Calculated properties

[mBEEF] (100) CaRuB surface in P4/nmm, thickness t = 9.9 Å: E_vac − EF = 3.6 eV
[BEEF-vdW] (110) InSn surface in I41/amd, thickness t = 3.4 Å: E_vac − EF = 4.2 eV
[HSE06] (101) TiTa2Ru5Al2 surface in P4/mmm, thickness t = 12.1 Å: E_vac − EF = 3.9 eV
[optB88-vdW] HfAuN, (010) film, thickness ≈ 10 Å, indices referred to the ordered cell, Hg substituted for the outermost Au: E_vac − EF = 4.1 eV